Calculated properties

Compound  Symmetry  System  Functional  Result
Tl₂RuCl₂Br₄  C2/m, No. 12  -  MACE-MPA-0 (machine-learned potential)  formation enthalpy -0.79 eV/atom
Fe₂Pt₅Zn  I4/mmm, No. 139  spins antiparallel between neighbouring (001) planes  hybrid DFT (HSE06)  density of states N(E) averaged over approximately EF ± 0.4 eV 0.374 states/eV per atom; maximum atom-resolved spin moment 3.636 μB